First-principles data

According to r2SCAN+D3(BJ), rhombohedral ordered Ta0.5Nb0.5C in R-3m (-1.5% biaxial strain in the (0001) plane) has a volume of 10.9 Å³/atom.
At the GLLB-SC level, orthorhombic ordered Sn0.5Ge0.5S in Pmn21 (remark: doubtful: the k-points may have missed a band edge, or a crossing of bands) shows a conduction-band effective mass of 0.27 m_0.